Compound  Symmetry  Theory  Result
trigonal V2RuBaO8  P-3, No. 147  DFT (r2SCAN)  shortest V–O distance 1.65 Å; shortest Ru–O distance 1.96 Å; shortest Ba–O distance 2.89 Å
monoclinic ScSi4B18C  C2/m, No. 12  DFT (r2SCAN)  density of states effective mass for electrons 0.78 m0; effective DOS Nc (T = 300 K) 1.7e+19 per cm³; energy separation to the next conduction band 0.08 eV; mh 0.81 m0; DOS effective mass m*_DOS (holes) 2.3 m0; effective density of states in the valence band at 300 K 9e+19 per cm³